Computed values

compound, symmetry, method, result
Y2NiGa, P4/mmm, DFT-r2SCAN, ⟨V_Bader⟩(Y) 16.4 Å^3; ⟨V_Bader⟩(Ni) 23.8 Å^3; ⟨V_Bader⟩(Ga) 27.6 Å^3
YbAcON, Pca21, DFT-r2SCAN, ⟨V_Bader⟩(Yb) 17.3 Å^3; ⟨V_Bader⟩(Ac) 26.4 Å^3; ⟨V_Bader⟩(O) 17.0 Å^3; ⟨V_Bader⟩(N) 20.8 Å^3
Ba3Tm2O5Cl2, I4/mmm, DFT-r2SCAN, ⟨V_Bader⟩(Ba) 24.6 Å^3; ⟨V_Bader⟩(Tm) 12.3 Å^3; ⟨V_Bader⟩(O) 15.3 Å^3; ⟨V_Bader⟩(Cl) 30.6 Å^3
Ti5CuSb2, I4/mcm, DFT-r2SCAN, ⟨V_Bader⟩(Ti) 12.7 Å^3; ⟨V_Bader⟩(Cu) 18.8 Å^3; ⟨V_Bader⟩(Sb) 28.4 Å^3
Zr5Sn3P, P63/mcm, DFT-r2SCAN, ⟨V_Bader⟩(Zr) 16.4 Å^3; ⟨V_Bader⟩(Sn) 29.4 Å^3; ⟨V_Bader⟩(P) 20.7 Å^3
MgPt4CuAl2, R-3m, DFT-r2SCAN, ⟨V_Bader⟩(Mg) 4.7 Å^3; ⟨V_Bader⟩(Pt) 22.2 Å^3; ⟨V_Bader⟩(Cu) 10.2 Å^3; ⟨V_Bader⟩(Al) 5.1 Å^3
Pb2YSbO6, C2/m, DFT-r2SCAN, ⟨V_Bader⟩(Pb) 20.8 Å^3; ⟨V_Bader⟩(Y) 11.9 Å^3; ⟨V_Bader⟩(Sb) 8.8 Å^3; ⟨V_Bader⟩(O) 13.5 Å^3
Sc3Te, P4/mmm, DFT-r2SCAN, ⟨V_Bader⟩(Sc) 17.3 Å^3; ⟨V_Bader⟩(Te) 35.4 Å^3
Cu3AlSe4, I-42m, DFT-r2SCAN, ⟨V_Bader⟩(Cu) 14.5 Å^3; ⟨V_Bader⟩(Al) 6.5 Å^3; ⟨V_Bader⟩(Se) 29.4 Å^3
Sc5In4, P63/mcm, DFT-r2SCAN, ⟨V_Bader⟩(Sc) 13.8 Å^3; ⟨V_Bader⟩(In) 34.6 Å^3
CoVO4, C2/m, r2SCAN+U, ⟨V_Bader⟩(Co) 7.1 Å^3; ⟨V_Bader⟩(V) 6.7 Å^3; ⟨V_Bader⟩(O) 12.3 Å^3
Ca5Zn2Bi5, C2/m, r2SCAN+rVV10, ⟨V_Bader⟩(Ca) 15.8 Å^3; ⟨V_Bader⟩(Zn) 20.9 Å^3; ⟨V_Bader⟩(Bi) 45.3 Å^3
Mg14NiSn, Amm2, DFT-r2SCAN, ⟨V_Bader⟩(Mg) 13.7 Å^3; ⟨V_Bader⟩(Ni) 49.3 Å^3; ⟨V_Bader⟩(Sn) 48.5 Å^3
MnPtAl, P63/mmc, DFT-r2SCAN, ⟨V_Bader⟩(Mn) 11.5 Å^3; ⟨V_Bader⟩(Pt) 27.0 Å^3; ⟨V_Bader⟩(Al) 6.2 Å^3
Sr2AcTaN4, Pmn21, DFT-r2SCAN, ⟨V_Bader⟩(Sr) 19.4 Å^3; ⟨V_Bader⟩(Ac) 26.5 Å^3; ⟨V_Bader⟩(Ta) 13.2 Å^3; ⟨V_Bader⟩(N) 20.7 Å^3
CeS2I2, C2/m, r2SCAN+rVV10, ⟨V_Bader⟩(Ce) 19.0 Å^3; ⟨V_Bader⟩(S) 28.5 Å^3; ⟨V_Bader⟩(I) 47.0 Å^3
Sr2MgRh4Ga3, P-4m2, DFT-r2SCAN, ⟨V_Bader⟩(Sr) 18.0 Å^3; ⟨V_Bader⟩(Mg) 6.5 Å^3; ⟨V_Bader⟩(Rh) 25.1 Å^3; ⟨V_Bader⟩(Ga) 16.7 Å^3
Pr2Fe2Si2C, C2/m, DFT-r2SCAN, ⟨V_Bader⟩(Pr) 20.0 Å^3; ⟨V_Bader⟩(Fe) 13.7 Å^3; ⟨V_Bader⟩(Si) 21.1 Å^3; ⟨V_Bader⟩(C) 13.5 Å^3
Rb2CaZnAs2, Ibam, r2SCAN+rVV10, ⟨V_Bader⟩(Rb) 30.8 Å^3; ⟨V_Bader⟩(Ca) 15.1 Å^3; ⟨V_Bader⟩(Zn) 16.8 Å^3; ⟨V_Bader⟩(As) 42.3 Å^3
LaPd2ZnGa, I-4m2, DFT-r2SCAN, ⟨V_Bader⟩(La) 22.4 Å^3; ⟨V_Bader⟩(Pd) 22.4 Å^3; ⟨V_Bader⟩(Zn) 14.9 Å^3; ⟨V_Bader⟩(Ga) 16.3 Å^3
In2RhS4, Imma, DFT-r2SCAN, ⟨V_Bader⟩(In) 18.7 Å^3; ⟨V_Bader⟩(Rh) 14.8 Å^3; ⟨V_Bader⟩(S) 24.2 Å^3
Zr2ZnAl3, P63/mmc, DFT-r2SCAN, ⟨V_Bader⟩(Zr) 17.2 Å^3; ⟨V_Bader⟩(Zn) 19.6 Å^3; ⟨V_Bader⟩(Al) 16.6 Å^3
Li6GeI8, Fm-3m, r2SCAN+rVV10, ⟨V_Bader⟩(Li) 4.2 Å^3; ⟨V_Bader⟩(Ge) 18.9 Å^3; ⟨V_Bader⟩(I) 47.8 Å^3
Bi2ZnS4, Fd-3m, r2SCAN+rVV10, ⟨V_Bader⟩(Bi) 21.3 Å^3; ⟨V_Bader⟩(Zn) 14.3 Å^3; ⟨V_Bader⟩(S) 29.0 Å^3